formula, system, theory, remark, result
a-In–Ga–Zn–O with cation ratio In:Ga:Zn = 10:1:1, "O atom (neighbours In at 2.08 Å (which has 5 O), In at 2.19 Å (5 O), In at 2.22 Å (4 O), In at 2.43 Å (5 O); 3.19 Å from the defect) at an O vacancy (charge +1; the missing O was bonded to 2 In and 1 Ga; nearest metals In at 1.8 Å, In at 2.2 Å, Ga at 2.8 Å, In at 3.2 Å and In at 3.5 Å)", r2SCAN, a learned potential made the glass; it may ionize in a larger cell; this form is never the stable one in HSE06, N_s↑ − N_s↓ in the atom's PAW sphere 0.007 electrons; α minus β p-electron population in the atom's PAW sphere 0.077 electrons
a-In–Ga–Zn–O with cation ratio In:Ga:Zn = 1:1:2, "Ga atom (neighbours O at 1.77, 1.82 and 1.92 Å; nearest metal In at 2.65 Å; 3.15 Å from the defect) with the most spin in its sphere at an O vacancy holding one H (charge 0; as H on metal; the missing O was bonded to 1 In and 2 Zn; nearest metals Zn at 1.7 Å, Zn at 2.0 Å, In at 2.3 Å, Zn at 3.0 Å and Zn at 3.1 Å)", LAK on r²SCAN geometries, a learned potential made the glass; this form is never the stable one in HSE06, N_s↑ − N_s↓ in the atom's PAW sphere 0.070 electrons; α minus β p-electron population in the atom's PAW sphere 0.106 electrons; local d spin magnetization in the PAW sphere 0.014 electrons
amorphous oxide of Ga and Zn in the atomic ratio 5:1, "O atom (neighbours Ga at 1.80 Å (which has 3 O), Ga at 1.91 Å (5 O), Ga at 1.95 Å (5 O); 3.27 Å from the defect) at an O vacancy holding one H (charge 0; as H on metal; the missing O was bonded to 2 Ga and 1 Zn; nearest metals Ga at 1.6 Å, Ga at 1.9 Å, Zn at 2.3 Å, Ga at 3.0 Å and Ga at 3.3 Å)", r2SCAN, a learned potential made the glass; this form is never the stable one in HSE06, N_s↑ − N_s↓ in the atom's PAW sphere 0.005 electrons; α minus β p-electron population in the atom's PAW sphere 0.049 electrons
a-In–Ga–Zn–O with cation ratio In:Ga:Zn = 1:3:6, "Zn atom (neighbours O at 1.93, 1.95, 2.02, 2.25 and 2.32 Å; nearest metal Ga at 2.99 Å; 5.19 Å from the defect) at an O vacancy holding one H (charge 0; as H on metal; the missing O was bonded to 2 Ga and 2 Zn; nearest metals Ga at 1.8 Å, Ga at 2.1 Å, Zn at 2.5 Å, Zn at 2.9 Å and Zn at 2.9 Å)", LAK on r²SCAN geometries, a learned potential made the glass; this form is never the stable one in HSE06, N_s↑ − N_s↓ in the atom's PAW sphere 0.003 electrons; α minus β p-electron population in the atom's PAW sphere 0.002 electrons; local d spin magnetization in the PAW sphere 0.002 electrons
amorphous oxide of In and Zn in the atomic ratio 2:1, "In atom (neighbours O at 2.02, 2.04, 2.29, 2.30 and 2.31 Å; nearest metal Zn at 3.11 Å; 5.12 Å from the defect) at an O vacancy with one H 2.7 Å away (charge 0; as H on metal; the missing O was bonded to 3 In; the metals nearest to the vacant site are In at 1.7 Å, Zn at 2.4 Å, In at 2.5 Å, Zn at 2.5 Å and Zn at 3.2 Å)", r2SCAN, a learned potential made the glass; the structure isn't a minimum in HSE06; it may ionize in a larger cell; this form is never the stable one in HSE06, N_s↑ − N_s↓ in the atom's PAW sphere 0.001 electrons; α minus β p-electron population in the atom's PAW sphere 0.000 electrons; local d spin magnetization in the PAW sphere 0.000 electrons
a-In–Ga–Zn–O with cation ratio In:Ga:Zn = 4:2:3, "In atom (neighbours O at 2.13, 2.17, 2.17, 2.18 and 2.26 Å; H at 2.13 Å; nearest metal In at 2.92 Å; 2.03 Å from the defect) at an O vacancy holding one H (charge 0; as H on metal; the missing O was bonded to 3 In; nearest metals In at 2.0 Å, In at 2.0 Å, In at 2.3 Å, Zn at 2.8 Å and Zn at 3.0 Å)", HSE06 on r²SCAN geometries, a learned potential made the glass; it may ionize in a larger cell; this form is never the stable one in HSE06, N_s↑ − N_s↓ in the atom's PAW sphere 0.006 electrons; α minus β p-electron population in the atom's PAW sphere 0.007 electrons; local d spin magnetization in the PAW sphere 0.004 electrons
non-crystalline InGaZnO4 formed by cooling at 270 kelvin per picosecond, "In atom (neighbours O at 2.07, 2.12, 2.17, 2.18 and 2.20 Å; nearest metal In at 3.29 Å; 6.44 Å from the defect) at an O vacancy holding one H (charge 0; as H on metal; the missing O was bonded to 2 In and 1 Zn; nearest metals In at 2.0 Å, Zn at 2.1 Å, In at 2.6 Å, Ga at 3.2 Å and Ga at 3.3 Å)", LAK on r²SCAN geometries, a learned potential made the glass; it may ionize in a larger cell; this form is never the stable one in HSE06, N_s↑ − N_s↓ in the atom's PAW sphere 0.008 electrons; α minus β p-electron population in the atom's PAW sphere 0.002 electrons; local d spin magnetization in the PAW sphere 0.000 electrons
a-In–Ga–Zn–O with cation ratio In:Ga:Zn = 1:1:4, "Zn atom (neighbours O at 1.97, 1.98, 1.99 and 2.01 Å; nearest metal Ga at 2.83 Å; 5.25 Å from the defect) at an O vacancy with one H 2.2 Å away (charge 0; as H on metal; the missing O was bonded to 4 Zn; the metals nearest to the vacant site are Zn at 1.5 Å, Zn at 2.3 Å, Zn at 2.9 Å, Zn at 3.1 Å and Zn at 3.2 Å)", LAK on r²SCAN geometries, a learned potential made the glass; it may ionize in a larger cell; this form is never the stable one in HSE06, N_s↑ − N_s↓ in the atom's PAW sphere 0.006 electrons; α minus β p-electron population in the atom's PAW sphere 0.003 electrons; local d spin magnetization in the PAW sphere 0.000 electrons
amorphous oxide of In and Ga in the atomic ratio 1:5, "Ga atom (neighbours O at 1.87, 1.87, 2.07 and 2.12 Å; nearest metal Ga at 2.97 Å; 3.71 Å from the defect) with the most spin in its sphere at an O vacancy holding one H (charge 0; as H on metal; the missing O was bonded to 1 In and 2 Ga; nearest metals Ga at 1.8 Å, Ga at 2.2 Å, In at 2.2 Å, Ga at 2.9 Å and Ga at 3.3 Å)", HSE06 on r²SCAN geometries, a learned potential made the glass; it may ionize in a larger cell; this form is never the stable one in HSE06, N_s↑ − N_s↓ in the atom's PAW sphere 0.155 electrons; α minus β p-electron population in the atom's PAW sphere 0.110 electrons; local d spin magnetization in the PAW sphere 0.011 electrons
amorphous In-Ga-Zn oxide (In:Ga:Zn = 5:1:3), "O atom (neighbours Ga at 1.86 Å (which has 4 O), Zn at 1.97 Å (4 O), In at 2.19 Å (5 O), In at 2.35 Å (6 O); 3.06 Å from the defect) at an O vacancy with one H 2.4 Å away (charge 0; as H on metal; the missing O was bonded to 2 In, 1 Ga and 1 Zn; the metals nearest to the vacant site are In at 2.0 Å, In at 2.0 Å, In at 2.6 Å, In at 3.3 Å and Ga at 3.5 Å)", LAK on r²SCAN geometries, a learned potential made the glass; the structure isn't a minimum in HSE06; it may ionize in a larger cell; this form is never the stable one in HSE06, N_s↑ − N_s↓ in the atom's PAW sphere 0.005 electrons; α minus β p-electron population in the atom's PAW sphere 0.041 electrons
amorphous oxide of Ga and Zn in the atomic ratio 1:5, "O atom (neighbours Ga at 1.88 Å (which has 4 O), Ga at 1.93 Å (3 O), Zn at 2.07 Å (4 O), Zn at 2.09 Å (4 O); 3.27 Å from the defect) at an O vacancy holding one H (charge 0; as H on metal; the missing O was bonded to 1 Ga and 2 Zn; nearest metals Ga at 1.8 Å, Zn at 1.9 Å, Zn at 1.9 Å, Zn at 3.2 Å and Zn at 3.3 Å)", LAK on r²SCAN geometries, a learned potential made the glass; it may ionize in a larger cell; this form is never the stable one in HSE06, N_s↑ − N_s↓ in the atom's PAW sphere 0.010 electrons; α minus β p-electron population in the atom's PAW sphere 0.053 electrons
amorphous Ga2O3, "Ga atom (neighbours O at 1.83 and 1.91 Å; H at 1.56 Å; nearest metal Ga at 2.70 Å; 1.12 Å from the defect) at an O vacancy with one H 2.1 Å away (charge 0; as H on metal; the missing O was bonded to 3 Ga; the metals nearest to the vacant site are Ga at 1.1 Å, Ga at 1.8 Å, Ga at 3.0 Å, Ga at 3.5 Å and Ga at 3.7 Å)", HSE06 on r²SCAN geometries, a learned potential made the glass; this form is never the stable one in HSE06, N_s↑ − N_s↓ in the atom's PAW sphere 0.007 electrons; α minus β p-electron population in the atom's PAW sphere 0.115 electrons; local d spin magnetization in the PAW sphere 0.020 electrons
a-In–Ga–Zn–O with cation ratio In:Ga:Zn = 2:3:1, "Zn atom (neighbours O at 1.88, 1.91, 2.09 and 2.18 Å; nearest metal Ga at 2.90 Å; 5.64 Å from the defect) at an O vacancy with one H 6.0 Å away (charge 0; as H on metal; the missing O was bonded to 1 In and 2 Ga; the metals nearest to the vacant site are In at 2.0 Å, Zn at 2.2 Å, Ga at 2.5 Å, Ga at 3.0 Å and In at 3.1 Å)", r2SCAN, a learned potential made the glass; this form is never the stable one in HSE06, N_s↑ − N_s↓ in the atom's PAW sphere 0.007 electrons; α minus β p-electron population in the atom's PAW sphere 0.019 electrons; local d spin magnetization in the PAW sphere 0.030 electrons
a-In–Ga–Zn–O with cation ratio In:Ga:Zn = 2:1:2, "Ga atom (neighbours O at 1.79, 1.85 and 1.96 Å; nearest metal Zn at 2.88 Å; 1.83 Å from the defect) with the most spin in its sphere at an O vacancy with one H 3.8 Å away (charge 0; as H on metal; the missing O was bonded to 2 In and 1 Zn; the metals nearest to the vacant site are Zn at 1.6 Å, Ga at 1.8 Å, Zn at 2.2 Å, Zn at 3.1 Å and In at 3.1 Å)", r2SCAN, a learned potential made the glass; this form is never the stable one in HSE06, N_s↑ − N_s↓ in the atom's PAW sphere 0.076 electrons; α minus β p-electron population in the atom's PAW sphere 0.089 electrons; local d spin magnetization in the PAW sphere 0.015 electrons
amorphous oxide of In and Ga in the atomic ratio 1:1, "Ga atom (neighbours O at 1.84, 1.84 and 1.91 Å; H at 1.61 Å; nearest metal Ga at 3.20 Å; 1.61 Å from the defect) at an O vacancy holding one H (charge 0; as H on metal; the missing O was bonded to 1 In and 2 Ga; nearest metals Ga at 1.8 Å, In at 2.1 Å, Ga at 2.8 Å, In at 3.5 Å and Ga at 3.7 Å)", LAK on r²SCAN geometries, a learned potential made the glass; it may ionize in a larger cell; this form is never the stable one in HSE06, N_s↑ − N_s↓ in the atom's PAW sphere 0.002 electrons; α minus β p-electron population in the atom's PAW sphere 0.007 electrons; local d spin magnetization in the PAW sphere 0.000 electrons
amorphous oxide of Ga and Zn in the atomic ratio 2:1, "H atom (neighbours Ga at 1.66 Å (which has 3 O), Ga at 1.79 Å (3 O); nearest O at 2.52 and 2.67 Å) at an O vacancy holding one H (charge 0; as H on metal; the missing O was bonded to 3 Ga; nearest metals Ga at 1.7 Å, Ga at 2.0 Å, Ga at 2.0 Å, Zn at 3.5 Å and Ga at 3.5 Å)", LAK on r²SCAN geometries, a learned potential made the glass; this form is never the stable one in HSE06, N_s↑ − N_s↓ in the atom's PAW sphere 0.031 electrons
amorphous In-Ga-Zn oxide (In:Ga:Zn = 4:1:1), "O atom (neighbours Zn at 1.97 Å (which has 4 O), In at 2.09 Å (5 O), In at 2.09 Å (3 O); 3.5 Å from the defect) at an O vacancy with one H 4.2 Å away (charge 0; as H on metal; the missing O was bonded to 1 In and 2 Ga; the metals nearest to the vacant site are In at 1.9 Å, Zn at 2.0 Å, In at 2.4 Å, In at 2.5 Å and Ga at 3.4 Å)", HSE06 on r²SCAN geometries, a learned potential made the glass; the structure isn't a minimum in HSE06; this form is never the stable one in HSE06, N_s↑ − N_s↓ in the atom's PAW sphere 0.005 electrons; α minus β p-electron population in the atom's PAW sphere 0.061 electrons
a-In–Ga–Zn–O with cation ratio In:Ga:Zn = 3:2:1, "Ga atom (neighbours O at 1.82, 1.86 and 2.00 Å; nearest metal Zn at 2.55 Å; 1.9 Å from the defect) with the most spin in its sphere at an O vacancy holding one H (charge 0; as H on metal; the missing O was bonded to 1 In, 1 Ga and 2 Zn; nearest metals Zn at 1.9 Å, Ga at 1.9 Å, Zn at 2.4 Å, In at 2.4 Å and Ga at 2.6 Å)", r2SCAN, a learned potential made the glass; this form is never the stable one in HSE06, N_s↑ − N_s↓ in the atom's PAW sphere 0.097 electrons; α minus β p-electron population in the atom's PAW sphere 0.119 electrons; local d spin magnetization in the PAW sphere 0.009 electrons
amorphous oxide of In and Zn in the atomic ratio 1:5, "O atom (neighbours Zn at 1.99 Å (which has 4 O), Zn at 2.01 Å (3 O), Zn at 2.02 Å (4 O), In at 2.19 Å (5 O); 2.57 Å from the defect) at an O vacancy with one H 3.3 Å away (charge 0; as H on metal; the missing O was bonded to 4 Zn; the metals nearest to the vacant site are In at 1.8 Å, Zn at 2.0 Å, Zn at 2.1 Å, In at 2.5 Å and Zn at 3.4 Å)", r2SCAN, a learned potential made the glass; it may ionize in a larger cell; this form is never the stable one in HSE06, N_s↑ − N_s↓ in the atom's PAW sphere 0.008 electrons; α minus β p-electron population in the atom's PAW sphere 0.054 electrons
a-In–Ga–Zn–O with cation ratio In:Ga:Zn = 3:1:2, "O atom (neighbours Ga at 1.86 Å (which has 4 O), Ga at 1.88 Å (4 O), Ga at 1.89 Å (3 O); 3.09 Å from the defect) at an O vacancy with one H 3.6 Å away (charge 0; as H on metal; the missing O was bonded to 3 In and 1 Ga; the metals nearest to the vacant site are Zn at 1.7 Å, Ga at 1.8 Å, In at 2.5 Å, Zn at 2.9 Å and Zn at 3.5 Å)", HSE06 on r²SCAN geometries, a learned potential made the glass; this form is never the stable one in HSE06, N_s↑ − N_s↓ in the atom's PAW sphere 0.007 electrons; α minus β p-electron population in the atom's PAW sphere 0.042 electrons
amorphous oxide of In and Ga in the atomic ratio 1:2, "H atom (neighbours Ga at 1.58 Å (which has 3 O), Ga at 2.13 Å (3 O); nearest O at 2.58 and 2.76 Å) at an O vacancy holding one H (charge 0; as H on metal; the missing O was bonded to 1 In and 2 Ga; nearest metals Ga at 1.8 Å, Ga at 1.9 Å, In at 2.5 Å, In at 3.3 Å and Ga at 3.4 Å)", LAK on r²SCAN geometries, a learned potential made the glass; this form is never the stable one in HSE06, N_s↑ − N_s↓ in the atom's PAW sphere 0.012 electrons
a-In–Ga–Zn–O with cation ratio In:Ga:Zn = 2:1:1, "O atom (neighbours Ga at 1.84 Å (which has 4 O), Ga at 1.92 Å (5 O), In at 2.09 Å (3 O); 3.46 Å from the defect) at an O vacancy holding one H (charge 0; as H on metal; the missing O was bonded to 2 In and 1 Ga; nearest metals In at 1.7 Å, Ga at 2.0 Å, In at 2.2 Å, Zn at 3.8 Å and In at 3.9 Å)", LAK on r²SCAN geometries, a learned potential made the glass; it may ionize in a larger cell; this form is never the stable one in HSE06, N_s↑ − N_s↓ in the atom's PAW sphere 0.004 electrons; α minus β p-electron population in the atom's PAW sphere 0.048 electrons
amorphous oxide of Ga and Zn in the atomic ratio 1:1, "O atom (neighbours Ga at 1.90 Å (which has 4 O), Ga at 1.96 Å (4 O), Zn at 1.99 Å (3 O), Zn at 2.19 Å (4 O); 2.9 Å from the defect) at an O vacancy with one H 2.5 Å away (charge 0; as H on metal; the missing O was bonded to 1 Ga and 2 Zn; the metals nearest to the vacant site are Ga at 1.6 Å, Zn at 1.7 Å, Zn at 2.3 Å, Ga at 3.2 Å and Ga at 3.4 Å)", HSE06 on r²SCAN geometries, a learned potential made the glass; this form is never the stable one in HSE06, N_s↑ − N_s↓ in the atom's PAW sphere 0.004 electrons; α minus β p-electron population in the atom's PAW sphere 0.040 electrons
amorphous oxide of Ga and Zn in the atomic ratio 1:2, "Zn atom (neighbours O at 1.85, 1.86 and 2.00 Å; nearest metal Zn at 2.87 Å; 4.52 Å from the defect) at an O vacancy holding one H (charge 0; as H on metal; the missing O was bonded to 1 Ga and 2 Zn; nearest metals Zn at 1.7 Å, Ga at 1.9 Å, Zn at 2.3 Å, Zn at 3.2 Å and Zn at 3.4 Å)", HSE06 on r²SCAN geometries, a learned potential made the glass; it may ionize in a larger cell; this form is never the stable one in HSE06, N_s↑ − N_s↓ in the atom's PAW sphere 0.004 electrons; α minus β p-electron population in the atom's PAW sphere 0.002 electrons; local d spin magnetization in the PAW sphere 0.000 electrons